Computed values

| Crystal | Symmetry | System | Method | Remark | Result | lab value |
|---|---|---|---|---|---|---|
| Mn2GeAl | P4/mmm | - | DFT (PBEsol) | - | atomic orbital magnetic moment (most magnetic element) 0.029 μB | - |
| NpS | Fm-3m | +2.4% biaxial strain in the (001) plane | DFT (LDA) | - | average DOS within approximately ±0.2 eV of the Fermi level 3.345 states/eV per atom; average Fermi velocity 1.032 10⁵ m/s; spin polarisation near the Fermi level 79.80 %; maximum atom-resolved spin moment 3.240 μB; E_strain 21.77 meV/atom; half-trace of the in-plane stress tensor (compression negative) 7.012 GPa | unstrained NpS (Fm-3m): ordered moment 0.9 μB (for Np, 4.2 K) |
| MnRh5 | P-3m1 | - | DFT (PBEsol) | - | magnetic moment 0.18 μ_B/atom | - |
| Cr5Fe3 | Cmmm | - | DFT (PBEsol) | - | a 5.651 Å; b 7.926 Å; cell length c 3.902 Å | - |
| C2H6N4Se2 | P21/c | +0.5% biaxial strain in the (001) plane | HSE06+D3(BJ) | - | computed minimum direct band gap 2.129 eV; reciprocal of the direction-averaged inverse hole effective mass 1.288 m_0; E_strain 0.062 meV/atom; half-trace of the in-plane stress tensor (compression negative) 0.107 GPa | - |
| FRb3S | Pm-3m | - | GW (G0W0@r2SCAN) | - | strong optical absorption onset E_onset at 10 μm⁻¹ 4.927 eV; R(589 nm) 7.402 %; real part of the complex refractive index at 589 nm 1.748; k at 589 nm 0.000; real part of the complex refractive index at 193 nm 2.240; k at 193 nm 1.139 | - |
| Cu4Ge4Y3 | Immm | ε = +3% along [001], all other strain components zero | DFT (PBEsol) | doubtful: the average over energy may be far from the value at the Fermi level itself, and can even change the other way | average DOS within approximately ±0.4 eV of the Fermi level 0.235 states/eV per atom | - |
| CoCu3Sc4 | P4/mmm | -3.6% (001) biaxial strain | MACE-MPA-0 (machine-learned potential) | - | cell volume per atom 16.2 Å3/atom | - |
| cesium niobate (CsNbO3) | R3m | - | r2SCAN+D3(BJ)-ATM | - | computed band gap E_g 3.55 eV | - |
| arsenic dioxide (AsO2) | Pmna | - | vdW-DF-C09 | doubtful: it relaxed to a cell whose proportions differ from the given one's by over 8% | computed band gap E_g 0.00 eV | - |
| BaO6SrTa2 | P4/mmm | - | mBEEF | - | formation energy per atom -3.06 eV atom⁻¹ | - |
| AlO3Si | P-31m | ε = +2% along [1-100], all other strain components zero | hybrid DFT (HSE06) | doubtful | CBM effective mass 1.06 m_0 | - |
| Co2HgRhSc4 | R-3m | +2.4% biaxial strain parallel to (0001), zero out-of-plane strain | hybrid DFT (HSE06) | - | average DOS within approximately ±0.2 eV of the Fermi level 0.365 states/eV per atom; spin polarisation near the Fermi level 11.08 %; maximum atom-resolved spin moment 1.857 μB | - |
| LuSiSm | I4/mmm | - | DFT (PBEsol) | - | crystallographic density D_x 7.787 g/cc; nearest-neighbor distance averaged over all atoms 2.998 Å; a 4.369 Å; cell length c 15.79 Å; average Lu-site bond length (8 nearest neighbors) 3.016 Å | - |
| Cd3HgSe2Te2 | R3m | -3% biaxial strain parallel to (10-10), zero out-of-plane strain | DFT (r2SCAN) | - | E_strain 20.65 meV/atom; half-trace of the in-plane stress tensor (compression negative) -3.463 GPa | - |
| fluorite calcium fluoride | - | under uniaxial strain of -0.5% in the [111] direction | DD-r2SCANH | - | computed band gap E_g 12.71 eV | unstrained CaF2 (fluorite, Fm-3m): band gap 12.0 eV |